First-principles data

hydrogenated amorphous silicon nitride (SiN:H) with 20% H (modelled as Si44N62H26), reaction Si-H + H2S → Si-SH + H2 of one molecule with one Si-H bond, at one 1.47 Å bond picked as typical, with the attacked Si bonded to 1 H and 3 N, and the leaving H to 1 Si, at the transition state
functional: r²SCAN+rVV10
remark: the glass is a bond-switching model; other bonds change too; leaves out any barrier to the bond's final parting
net atomic charge on the attacked Si (Bader): 2.98 e
net atomic charge of the leaving H from Bader analysis: -0.38 e
atoms-in-molecules (AIM) net charge of the molecule's sulfur: -0.42 e
Bader charge of the transferred hydrogen: 0.12 e

Al₂SiO₅ glass, reaction Si-O + NH3 → Si-NH2 + H-O of one molecule with one Si-O bond, at one 1.66 Å bond picked as typical, with the attacked Si bonded to 4 O, and the leaving O to 1 Si and 2 Al at angles of 106° and 116° to the bond, at the transition state
functional: r²SCAN+rVV10
remark: a learned potential made the glass; other bonds change too; the attacked bond doesn't fully break
net atomic charge on the attacked Si (Bader): 3.20 e
net atomic charge of the leaving O from Bader analysis: -1.56 e
atoms-in-molecules (AIM) net charge of the molecule's nitrogen: -1.61 e
Bader charge of the transferred hydrogen: 0.68 e

a-SiOₓ (x = 1.75, Si₄₀O₇₀ model), reaction Si-O + NH3 → Si-NH2 + H-O of one molecule with one Si-O bond, at one 1.63 Å bond picked as typical, with the attacked Si bonded to 3 O and 1 Si, and the leaving O to 2 Si at an angle of 144° to the bond, before the molecule comes
functional: r²SCAN+rVV10
remark: the glass is a bond-switching model
net atomic charge on the attacked Si (Bader): 2.57 e
net atomic charge of the leaving O from Bader analysis: -1.64 e

amorphous SiO2 of low density, reaction Si-O + HF → Si-F + H-O of one molecule with one Si-O bond, at one 1.61 Å bond picked for a low transition state, with the attacked Si bonded to 4 O, and the leaving O to 2 Si at an angle of 125° to the bond, at the transition state
functional: r²SCAN+rVV10
remark: the glass is a bond-switching model; the highest of 2 saddles
net atomic charge on the attacked Si (Bader): 3.27 e
net atomic charge of the leaving O from Bader analysis: -1.56 e
atoms-in-molecules (AIM) net charge of the molecule's fluorine: -0.78 e
Bader charge of the transferred hydrogen: 0.69 e

porous carbon-doped oxide (SiCOH) with a methyl-to-silicon ratio of 2:3 (Si₂₇C₁₈O₄₅H₅₄ supercell), reaction Si-CH3 + HF → Si-F + CH4 of one molecule with one Si-CH3 bond, at one 1.84 Å bond picked for a low transition state, with the attacked Si bonded to O at 1.62, O at 1.62, O at 1.63 and C at 1.84 Å, and the leaving C to H at 1.09, H at 1.09, H at 1.10 and Si at 1.84 Å at angles of 110°, 111° and 111° to the bond, with the molecule beside it, before it reacts
functional: r²SCAN+rVV10
remark: the glass is a bond-switching model
net atomic charge on the attacked Si (Bader): 3.15 e
net atomic charge of the leaving C from Bader analysis: -0.78 e
atoms-in-molecules (AIM) net charge of the molecule's fluorine: -0.80 e
Bader charge of the transferred hydrogen: 0.76 e

organosilicate glass (SiCOH) with CH3/Si = 1/3 (Si₃₀C₁₀O₅₅H₃₀ model), reaction Si-CH3 + H2 → Si-H + CH4 of one molecule with one Si-CH3 bond, at the top of the barrier for cleaving one typical 1.83 Å bond between the attacked Si center with 3 O and 1 C ligands and a leaving C connected to 3 H and 1 Si at 109, 111 and 113 degrees to that bond
functional: r²SCAN+rVV10
remark: the glass is a bond-switching model; other bonds change too
net atomic charge on the attacked Si (Bader): 3.18 e
net atomic charge of the leaving C from Bader analysis: -0.52 e
net atomic charge of the molecule's attacking H from Bader analysis: -0.55 e
Bader charge of the transferred hydrogen: 0.14 e

hydrogenated amorphous silicon carbide (SiC:H) with 42% H (modelled as Si40C44H60), reaction Si-C + HF → Si-F + H-C of one molecule with one Si-C bond, at one 1.89 Å bond picked as typical, with the attacked Si bonded to 4 C, and the leaving C to 2 H and 2 Si at angles of 105°, 107° and 115° to the bond, before the molecule comes
functional: r²SCAN+rVV10
remark: the glass is a bond-switching model
net atomic charge on the attacked Si (Bader): 2.75 e
net atomic charge of the leaving C from Bader analysis: -1.40 e

Zn₂SiO₄ glass, reaction Si-O + H2O → Si-OH + H-O of one molecule with one Si-O bond, at one 1.59 Å bond picked for a low product, with the attacked Si bonded to 4 O, and the leaving O to 1 Si and 1 Zn at an angle of 145° to the bond, before the molecule comes
functional: r²SCAN+rVV10
remark: a learned potential made the glass
net atomic charge on the attacked Si (Bader): 3.22 e
net atomic charge of the leaving O from Bader analysis: -1.51 e

Si₃₆N₂₂C₂₈H₅₄ model of a-SiCN:H at 39 at% H, reaction Si-N + H2O → Si-OH + H-N of one molecule with one Si-N bond, at one 1.79 Å bond picked for a low product, with the attacked Si bonded to 4 N, and the leaving N to 3 Si at angles of 112° and 127° to the bond, with the molecule beside it, before it reacts
functional: r²SCAN+rVV10
remark: the glass is a bond-switching model
net atomic charge on the attacked Si (Bader): 3.11 e
net atomic charge of the leaving N from Bader analysis: -2.31 e
atoms-in-molecules (AIM) net charge of the molecule's oxygen: -1.32 e
Bader charge of the transferred hydrogen: 0.63 e

Si₂N₂O glass, reaction Si-O + HCl → Si-Cl + H-O of one molecule with one Si-O bond, one 1.63 Å bond screened for a low transition-state energy, first shell of attacked Si: 3 O and 1 N, of leaving O: 2 Si at 122° from the bond, molecule at the site but not yet reacted
functional: r²SCAN+rVV10
remark: a learned potential made the glass
net atomic charge on the attacked Si (Bader): 3.19 e
net atomic charge of the leaving O from Bader analysis: -1.63 e
atoms-in-molecules (AIM) net charge of the molecule's chlorine: -0.43 e
Bader charge of the transferred hydrogen: 0.41 e

CH₂-bridged OSG (SiCOH) with CH₂ at 25% of the bridging sites (modeled as Si₃₂C₁₆O₄₈H₃₂), reaction Si-O + H2O → Si-OH + H-O of one molecule with one Si-O bond, one 1.63 Å bond screened for a low transition-state energy, first shell of attacked Si: 3 O and 1 C, of leaving O: 2 Si at 138° from the bond, results at the product geometry
functional: r²SCAN+rVV10
remark: the glass is a bond-switching model
net atomic charge on the attacked Si (Bader): 3.14 e
net atomic charge of the leaving O from Bader analysis: -1.50 e
atoms-in-molecules (AIM) net charge of the molecule's oxygen: -1.48 e
Bader charge of the transferred hydrogen: 0.67 e

a-SiOₓ (x = 1.5, Si₄₄O₆₆ model), reaction Si-O + HF → Si-F + H-O of one molecule with one Si-O bond, at one 1.63 Å bond picked as typical, with the attacked Si bonded to 3 O and 1 Si, and the leaving O to 2 Si at an angle of 137° to the bond, in the product
functional: r²SCAN+rVV10
remark: the glass is a bond-switching model
net atomic charge on the attacked Si (Bader): 2.25 e
net atomic charge of the leaving O from Bader analysis: -1.48 e
atoms-in-molecules (AIM) net charge of the molecule's fluorine: -0.86 e
Bader charge of the transferred hydrogen: 0.66 e

MgSiO₃ glass, reaction Si-O + H2O → Si-OH + H-O of one molecule with one Si-O bond, at one 1.55 Å bond picked for a low transition state, with the attacked Si bonded to 4 O, and the leaving O to 1 Si and 1 Mg at an angle of 151° to the bond, at the transition state
functional: r²SCAN+rVV10
remark: a learned potential made the glass; other bonds change too; the attacked bond doesn't fully break
net atomic charge on the attacked Si (Bader): 3.23 e
net atomic charge of the leaving O from Bader analysis: -1.54 e
atoms-in-molecules (AIM) net charge of the molecule's oxygen: -1.37 e
Bader charge of the transferred hydrogen: 0.66 e

amorphous Si4O5N2, reaction Si-N + HF → Si-F + H-N of one molecule with one Si-N bond, at one 1.62 Å bond picked for a low transition state, with the attacked Si bonded to 4 N, and the leaving N to 2 Si at an angle of 142° to the bond, at the transition state
functional: r²SCAN+rVV10
remark: a learned potential made the glass; the attacked bond doesn't fully break
net atomic charge on the attacked Si (Bader): 3.10 e
net atomic charge of the leaving N from Bader analysis: -2.15 e
atoms-in-molecules (AIM) net charge of the molecule's fluorine: -0.79 e
Bader charge of the transferred hydrogen: 0.60 e

H-free amorphous silicon oxycarbide with 9 at.% C (Si₄₂C₁₀O₆₄ model), reaction Si-O + HCl → Si-Cl + H-O of one molecule with one Si-O bond, initial state with the molecule next to one representative site: d(Si–O) = 1.63 Å, ∠Si–O–Si = 134°, attacked Si neighbors 4 O, leaving O neighbors 2 Si
functional: r²SCAN+rVV10
remark: the glass is a bond-switching model
net atomic charge on the attacked Si (Bader): 3.26 e
net atomic charge of the leaving O from Bader analysis: -1.64 e
atoms-in-molecules (AIM) net charge of the molecule's chlorine: -0.45 e
Bader charge of the transferred hydrogen: 0.43 e

amorphous SiOCN with 11 at.% H (Si₄₀O₄₀N₁₈C₁₀H₁₄ model), reaction Si-C + HF → Si-F + H-C of one molecule with one Si-C bond, at one 1.86 Å bond picked as typical, with the attacked Si bonded to 2 O, 1 N and 1 C, and the leaving C to 2 H and 2 Si at angles of 109°, 110° and 112° to the bond, at the transition state
functional: r²SCAN+rVV10
remark: the glass is a bond-switching model
net atomic charge on the attacked Si (Bader): 3.16 e
net atomic charge of the leaving C from Bader analysis: -1.40 e
atoms-in-molecules (AIM) net charge of the molecule's fluorine: -0.79 e
Bader charge of the transferred hydrogen: 0.49 e